Compound & Case & Theory & Remark & Result \\
\hline
the aqueous equilibrium [HfCl3(H2O)5]⁺ + Cl⁻ ⇌ [HfCl4(H2O)2] + 3 H2O & - & ωB97M-V/C-PCM//B3LYP-D4 with no outer waters & the same calculation in ωB97M-V/SMD missed its lab check & lg K for complex formation at 25 °C 8.8 \\
ZnO & complex formed by an O-site vacancy and substitutional Na on the Zn site, charge state -1 & r²SCAN & the vacancy's electrons may be shared out unevenly & Zn Bader charge (mean of 3 atoms, 2.3 Å from defect centre) 0.86 e; O Bader charge (mean of 3 atoms, 2.7 Å from defect centre) -1.30 e; Bader atomic charge at a single O site (distance to defect centre: 2.9 Å) -1.28 e; O Bader charge (mean of 4 atoms, 3.3 Å from defect centre) -1.27 e; Zn Bader charge (mean of 2 atoms, 3.4 Å from defect centre) 1.26 e; O Bader charge (mean of 2 atoms, 3.8 Å from defect centre) -1.27 e \\
a-InGaZnO$_4$ at a low density of 5.53 g/cm³ & Ga atom (bonded to 4 O; 3.21 Å from the defect) at an O vacancy (charge +2; the missing O was bonded to 1 In, 1 Ga and 2 Zn; nearest metals Ga at 2.4 Å, In at 2.5 Å, Zn at 2.5 Å, Zn at 2.8 Å and Ga at 3.2 Å) & r²SCAN & not checked against measurements; a learned potential made the glass; without the cell's charged background, about 0.2 eV higher per unit of positive charge; with the core hole its sign may differ & Ga 1s binding energy shift without final-state effects, relative to the Ga average in the defect-free film -0.26 eV; initial-state gallium 1s core-electron binding energy minus that of the same atom without the defect 0.04 eV \\
(2×2)-O_fcc/Ir(111) at θ_O = 0.25 & C atom (bonded to 2 H and C, and to Ir of the surface; one of 2 alike) of intact adsorbed C2H4, 0.98 nm⁻² coverage & PBEsol ΔSCF on r2SCAN+rVV10 geometries & - & C 1s core-level binding energy relative to E$_F$ (calibrated against one experimental peak) 283.67 eV \\
SiMeCl3 adsorbed on Ru(0001), with a quarter layer of O in hcp hollows (2×2) & coverage 0.99 per nm², intact & r2SCAN+rVV10 & not checked against measurements; at best metastable, as a reacted form is lower in r2SCAN+rVV10 & E$_{slab}$+ads − E$_{slab}$ − E$_{ads}$,free -0.87 eV \\
AlN & substitutional P on the Al site, defects of charge +2 at 1×10²⁰ cm⁻³, no scattering by free electrons or holes, mean over crystal directions & r2SCAN + T-matrix and Boltzmann transport & this method missed its lab check on dopants that give free carriers; the defect's scattering is probably a little low & lattice thermal conductivity at room temperature with defect scattering from force-constant changes only 260 W/m·K \\
(101)-oriented α-cristobalite SiO$_2$ with a single-silanol surface concentration of 4.9 × 10¹⁴ cm⁻² & C atom (in C12H15HfS; bonded to 3 C and Hf; one of 2 alike) of the adsorbed product of the step O-Hf(MeCp)2(OMe)* + H2S → O-Hf(MeCp)2(SH)* + MeOH (earlier: Hf(MeCp)2Me(OMe) binds at O-H and loses Me as CH4), 0.61 nm⁻² coverage & r2SCAN+rVV10 & the product may have lower forms & shortest C-C bond distance 1.41 angstrom; max. C-C bond distance 1.49 angstrom; length of the C–Hf bond 2.54 angstrom; z coordinate relative to the highest non-hydrogen atom of the slab without adsorbate 2.6 angstrom \\
free-standing (100) slab of polar orthorhombic (Pca21) HfO$_2$ with 6 cation layers & c is the polar axis, O adatoms bound as peroxide, 1 per 25 Å² on each surface & HSE06 on r2SCAN+rVV10 geometries & not checked against measurements & surface energy σ (mean of both faces, relative to the crystal and free O2 at 0 K) 1.7 J/m2; E$_{rel}$ w.r.t. monoclinic P21/c bulk and O$_2$(g) at 0 K 519.3 meV per cation; relative energy of the parent bulk polymorph, referenced to bulk monoclinic P21/c 72.4 meV per cation; peroxide formation energy per added O, referenced to the clean slab and O$_2$ (negative = exothermic) 0.277 eV; magnitude of the vacuum potential step across the slab 0.00 eV; ionization potential change ΔI compared with the bare slab (bulk valence band top to vacuum level, both faces averaged) -0.20 eV \\
gas-phase reaction SbCl3(CO) → SbCl3 + CO & - & PBE0-D3(BJ) & a ligand is only loosely held & d(Sb-C) to the leaving ligand in the reactant 3.302 angstrom; total Mayer-Wiberg bond order to the leaving ligand 0.05; q$_{Bader}$(leaving ligand) in the reactant 0.01 e; electronic dissociation energy to unrelaxed fragments 13 kJ/mol \\
abstraction reaction TiBr$_4$ + CH$_3$ → TiBr$_3$ + CH$_3$Br in the gas phase & - & transition-state theory with Eckart tunneling on ωB97M-V//ωB97X-D3(BJ) & not checked against measurements & common logarithm of the limiting high-pressure reaction probability per collision at 100 °C -7.0; common logarithm of the limiting high-pressure reaction probability per collision at 200 °C -6.1; common logarithm of the limiting high-pressure reaction probability per collision at 300 °C -5.5; common logarithm of the limiting high-pressure reaction probability per collision at 400 °C -5.1 \\
amorphous Ga-Zn oxide (Ga:Zn = 1:2) & Zn atom (neighbours O at 1.90, 1.96 and 2.02 Å; nearest metal Zn at 2.79 Å; 1.71 Å from the defect) with the most spin in its sphere at an O vacancy (charge +1; the missing O was bonded to 4 Zn; nearest metals Zn at 1.7 Å, Zn at 2.1 Å, Zn at 2.1 Å, Zn at 2.6 Å and Zn at 3.2 Å) & LAK on r2SCAN geometries & not checked against measurements; a learned potential made the glass; the isotropic part lacks core polarization; this form is never the stable one in HSE06 & zinc-67 isotropic hyperfine constant 318 MHz; smallest-magnitude principal value of the ⁶⁷Zn hyperfine tensor 305 MHz; ⁶⁷Zn hyperfine principal value (intermediate in magnitude) 308 MHz; principal ⁶⁷Zn hyperfine coupling constant of largest magnitude 339 MHz \\
TiF$_3$(AsH$_3$) + F channel of gas-phase TiF$_4$(AsH$_3$) dissociation & - & B2GP-PLYP-D3(BJ)//ωB97X-D3(BJ) & not checked against measurements & bond dissociation energy at 0 K 5.52 eV \\
wurtzite AlN with In on 25% of the cation sites, with the dopants filling whole columns along c & stress-free, Al36In12N48 cell, uniform polarization reversal through the layered hexagonal structure & r2SCAN+rVV10 & - & mean anion travel with respect to the cation sublattice 1.226 angstrom; path-averaged dynamical charge of the anion -2.98 e \\
MoSi2 & step along [1-11] on the (110) surface, C11b structure, unreconstructed, one layer high, from the vicinal (3 2 -1) surface with terraces 9.8 Å wide, third lowest-energy edge termination in PBEsol at midway chemical potentials, whose least coordinated atom is Mo with 5 neighbours, with 1 fewer Si atom per period than the crystal and its terraces would have, mean over the Mo atoms with 8 neighbours within 3.13 Å & PBEsol & - & displacement Δz from the ideal bulk site along the outward normal of the vicinal surface -0.08 angstrom; mean signed deviation of bond lengths from their bulk values -0.8 %; occupied d-band center relative to the Fermi level -2.33 eV \\
gaseous NbF4(NHMe) & name: tetrafluoro(methylamido)niobium & B2GP-PLYP-D3(BJ)//ωB97X-D3(BJ) & not checked against measurements; the ion is at best metastable & IE_ad 9.32 eV \\
amorphous multicomponent oxide with In, Ga and Zn cations in a mole ratio of 1:1:2 & O atom (bonded to 2 Ga and 1 Zn at 1.81 to 2.03 Å), no defects, quench #1 & LAK on r2SCAN geometries & such values missed their lab check; a learned potential made the glass & NQCC C_Q for ¹⁷O 5.08 MHz \\
aqueous Si(OSiH$_3$)$_2$(OH)-OH + HF reaction (Si–O cleavage, SiO$_2$ cluster model) & 3 additional explicit water molecules, 1 M etchant, associative pathway, not the lowest path found & ωB97M-V/SMD//B3LYP-D4 & this method missed its lab check & Gibbs free energy of activation ΔG‡ at 25 °C for the greatest climb from the reactants or any previously reached minimum 63.4 kJ/mol \\
single Mg atom on freestanding monolayer 1H-TaS$_2$ with an O_S substitutional defect in the upper face & - & rev-vdW-DF2 & not checked against measurements & top-to-bottom penetration barrier (E$_b$) from the as-landed adsorbed state 3.73 eV; permeation barrier through the sheet from the lower side, relative to the adsorption site where the atom lands 3.45 eV \\
gas-phase reaction TaCl4 → TaCl3 + Cl & - & a collision-limit estimate on r2SCAN-D4//PBE0-D3(BJ) & not checked against measurements; a ground state's spin is unsure & log10 of an upper bound on the high-pressure rate constant in s⁻¹ at 200 °C -31.5; log10 of an upper bound on the high-pressure rate constant in s⁻¹ at 300 °C -23.2; log10 of an upper bound on the high-pressure rate constant in s⁻¹ at 400 °C -17.3 \\
gas-phase dissociative ionization e⁻ + MeCp → C5H4⁺ (SMILES [C]1C=CC=C1) + CH3 + 2 e⁻ & parent molecule: methylcyclopentadienyl radical & ωB97M-V//ωB97X-D3(BJ) & not checked against measurements & thermochemical onset at 0 K 13.11 eV \\
splitting of surface-bound SiCl$_2$OC(CH$_3$)(CHC(CH$_3$)(O)) into acac* and SiCl$_2$* on the Ni/Si-terminated (111) facet of NiSi & acac: acetylacetonate & harmonic transition-state theory on r2SCAN+rVV10//rev-vdW-DF2 & the same calculation in rev-vdW-DF2 missed its lab check on barriers & log10 of the site-normalized backward rate constant in s⁻¹ at unit coverages, 300 °C 4.1 \\
gaseous VCl3(NMe2)⁻ & triplet, anion of: trichloro(dimethylamido)vanadium & PBE0-D3(BJ)//ωB97X-D3(BJ) & the singlet is spin-contaminated, so the true gap is probably about twice this & ΔE(triplet → singlet) excluding zero-point energy 0.53 eV \\
amorphous MoO$_3$ surface (4.1 OH nm⁻²) representing the native oxide on Mo relative to the amorphous SiO$_2$ surface (4.1 OH nm⁻²) & initial uptake of Hf(NO3)4 with no inhibitor, at 10 Pa precursor & transition-state theory on r2SCAN+rVV10 (no better than guessing on published processes) & this method missed its lab check on sticking probabilities; first steps on ideal surfaces, not a film's selectivity; one patch of a glass that a learned potential made; the slab has a lower form; this approach missed its lab check on selectivity & log₁₀(r(oxidised Mo)/r(SiO$_2$)), T = 250 °C 2.6; log₁₀(r(oxidised Mo)/r(SiO$_2$)), T = 350 °C 2.8 \\
layered hexagonal ZnO with Sc donors on 4.17% of the cation sublattice and compensating metal-site vacancies on 2.08% of it, flat layers imposed & no applied stress, one SQS realization with cell contents Zn$_{45}$Sc$_2$O$_{48}$ & HSE06 on r2SCAN+rVV10 geometries & not checked against measurements & VBM position with the wurtzite VBM as zero, anion-aligned -0.21 eV; ΔE$_c$ relative to wurtzite (anion-aligned) 0.05 eV \\
wurtzite AlN with Zn on 8.33% of the cation sites and Si on 8.33% of the cation sites & (0001) film at -3% biaxial strain, one quasi-random Al40Zn4Si4N48 cell & r2SCAN+rVV10 & - & ECN of N 3.9; average bond length of N 1.851 angstrom \\
diamond (C) & substitutional B impurity, defect charge -1, concentration 1e20 cm⁻³, carrier-phonon scattering not included & PBEsol (partly with r2SCAN force constants) + T-matrix and Boltzmann transport & the same calculation in r2SCAN missed its lab check on dopants that give free carriers & lattice contribution to thermal conductivity at room temperature including boundary scattering with L$_b$ = 20 nm 78.3 W/m·K; lattice contribution to thermal conductivity at room temperature including boundary scattering with L$_b$ = 100 nm 303 W/m·K; lattice contribution to thermal conductivity at room temperature including boundary scattering with L$_b$ = 1000 nm 1070 W/m·K \\
NH$_3$-promoted aqueous-phase hydrolysis of the Si-O linkage in the Si(OH)$_3$-OSi(OH)$_3$ cluster representing SiO$_2$ & with 3 extra explicit water molecules and 1 M etchant, via an associative route & PBE0-D3(BJ)/SMD//B3LYP-D4 & this method missed its lab check & complexation free energy at 25 °C (reactant complex minus separated reactants) -10.2 kJ/mol; ΔG‡(TS1) vs. separated reactants (Si–O formation + H transfer, 25 °C) 43.1 kJ/mol; Gibbs free energy of the intermediate (adduct) relative to the separated reactants at 25 °C 33.6 kJ/mol; relative free energy of TS2 at 25 °C (Si-O cleavage, separated reactants taken as zero) 50.7 kJ/mol; relative Gibbs energy of the post-reaction complex (25 °C, separated reactants as zero) 5.5 kJ/mol \\
amorphous multicomponent oxide with In, Ga and Zn cations in a mole ratio of 2:1:2 & O atom (neighbours Ga at 1.88 Å (which has 3 O), Ga at 1.88 Å (5 O), Zn at 2.32 Å (5 O), In at 2.51 Å (5 O); 3.17 Å from the defect) at an O vacancy (charge +1; the missing O was bonded to 1 In and 2 Ga; nearest metals Ga at 1.6 Å, Ga at 2.0 Å, In at 2.5 Å, Zn at 3.4 Å and Zn at 3.5 Å) & LAK on r2SCAN geometries & a learned potential made the glass; the structure isn't a minimum in HSE06; it may ionize in a larger cell; this form is never the stable one in HSE06 & s-like net spin within the atom's PAW radius 0.004 electrons; l = 1 projected spin population in the atom's PAW augmentation sphere 0.053 electrons \\
gas-phase dissociation Mo(CO)3(PMe3) → Mo(CO)2(PMe3) + CO & - & r2SCAN-D4//ωB97X-D3(BJ) & not checked against measurements & bond dissociation energy at 0 K 2.10 eV \\
SiO$_2$ on InGaZnO$_4$ (both amorphous) & In atom (bonded to 6 O at 2.09 to 2.31 Å; 2.2 Å into the amorphous InGaZnO4 from the interface) in a stack & r2SCAN ΔSCF on HSE06 geometries & atoms' shifts narrowly missed their lab check; one small model of the interface & In 3d binding energy shift relative to the average inside the amorphous InGaZnO$_4$ 0.43 eV \\
8-formula-unit anatase TiO$_2$ cell containing 1 substitutional Y_Ti and 1 interstitial Li_i & most stable arrangement identified, P1 cell fully relaxed at 0 GPa, ideal anatase axis convention with a ≤ b & PBEsol & not checked against measurements; functionals give different space groups; the cell is polar, so this may be a frozen ferroelectric's response; includes local shifts around the defects & ionic polarization calculated from formal charges 12.6 μC cm⁻² \\
reaction Ti(CH3NCH2)(N(CH3)2)Cl2* → Ti(N(CH3)2)Cl2* + CH3NCH2* on Si-terminated C54-TiSi2(111) & - & RPBE//rev-vdW-DF2 & only an estimate, as no saddle converged & transition-state energy relative to the adsorbed reactant 0.63 eV \\